CsRbPb2F6 (Amm2); HSE06; calculated band gap 4.61 eV
NpBrCl2 (Cc); HSE06; calculated band gap 3.13 eV
AgHfGeO5 (C2/c); HSE06; calculated band gap 2.12 eV
Y4Ti3O12 (P-1); r2SCAN; calculated band gap 3.26 eV
Sc2Zn16Ge (R3m); r2SCAN; calculated band gap 0.00 eV
NdAg2Si2 (I4/mmm); r2SCAN (remark: 4f levels left out); calculated band gap 0.00 eV
USnBr6 (P-1); HSE06; calculated band gap 2.65 eV
K2GaP2 (P21/c); r2SCAN+rVV10; calculated band gap 1.43 eV
Ni2Mn3O8 (C2/m); HSE06; calculated band gap 2.85 eV
CsNaBr2 (P4/nmm); r2SCAN+rVV10; calculated band gap 4.76 eV
K2Cu2PdBr6 (C2/m); HSE06; calculated band gap 1.67 eV
orthorhombic calcium zirconium oxide; GW (G0W0@r2SCAN); calculated band gap 6.27 eV
Ba2CaBiO5 (Cmc21); HSE06; calculated band gap 0.00 eV
TiSn(BO3)2 (R-3); r2SCAN; calculated band gap 2.18 eV
C7H16B9N (Cc); HSE06; calculated band gap 3.45 eV
Cd6TiO8 (Fm-3m); HSE06; calculated band gap 1.67 eV